DFT results

aluminum (Al) (Fm-3m, cubic), H-S pair, with H interstitial and S substituting off-center for Al,, 108-site supercell by PBEsol on rescaled r2SCAN geometries (remark: not checked against measurements; takes r2SCAN's k-mesh correction, which is too large for this functional; may include binding to the vacancy beside S; only an order of magnitude, with no vibrational entropy) -> common logarithm of the equilibrium pair formation constant at 100 °C (pairs over the product of unbound solutes, each normalised per host atom, at infinite dilution) 3.6, common logarithm of the equilibrium pair formation constant at 400 °C (pairs over the product of unbound solutes, each normalised per host atom, at infinite dilution) 2.0
the gas-phase reaction BMe2(OMe) → BMe2 + OMe by a collision-limit estimate on r2SCAN-D4//PBE0-D3(BJ) (remark: not checked against measurements) -> maximum possible log10 k∞ at 200 °C, k∞ in s⁻¹ -39.4, maximum possible log10 k∞ at 300 °C, k∞ in s⁻¹ -29.1, maximum possible log10 k∞ at 400 °C, k∞ in s⁻¹ -21.9
the aqueous conversion of [Fe(C2H2N3)(H2O)5]⁺ (octahedral, quintet, ligand bound by 1 ring N) to [Fe(C2H3N3)(OH)(H2O)4]⁺ (octahedral, quintet, ligand bound by 1 ring N, protonated at ring N), balanced by liquid water; ligand, in any protonation state: 1,2,4-triazole by PBE0-D3(BJ)/SMD//B3LYP-D4 with no outer waters (remark: not checked against measurements) -> standard Gibbs free energy change at 25 °C 12.8 kJ/mol
cristobalite-like germanium diselenide (I-42d, tetragonal), O_i defect by DD-RSH-CAM (remark: a lower state may be missing; this method missed its lab check) -> most positive stable charge 2 e, lowest stable charge state -2 e
flake-C10 adsorbed on Ru(0001), flake-C10: two fused rings of six bare carbon atoms by rev-vdW-DF2 -> shortest C-Ru distance (adsorbate C, surface Ru) 1.99 Å, length of the longest C-C bond within the adsorbed species 1.52 Å
gas-phase ion-pair formation e⁻ + SnH2(SiH3) → SnH2⁺ (as loosely held pieces) + SiH3⁻ + e⁻ by B2GP-PLYP-D3(BJ)//ωB97X-D3(BJ) (remark: not checked against measurements) -> 0 K thermochemical threshold energy 8.12 eV
Mo-doped 2H-WSe2 monolayer (free-standing) with Mo replacing W and a neighbouring adsorbed H atom by HSE (remark: the same atoms are lower as another defect; such sites, shapes and spins missed their lab check) -> net spin polarization N_↑ − N_↓ in the +1 charge state 0.0 Bohr magnetons, nearest-neighbour Mo–H distance in charge state +1 1.76 Å, Bader charge of the Mo atom in charge state +1 0.98 e, nearest-neighbour H–Mo distance in charge state +1 1.76 Å, Bader charge of the H atom in charge state +1 -0.05 e, net spin polarization N_↑ − N_↓ in the 0 charge state 1 Bohr magnetons
Ti single atom on a free-standing 1H-TaS2 monolayer with a single O-for-S substitution in the top S layer by rev-vdW-DF2 (remark: not checked against measurements) -> out-of-plane diffusion barrier across the sheet from the top side, from the landing site 3.41 eV, ΔE‡ for upward passage through the sheet, relative to the landing site on the lower face 3.04 eV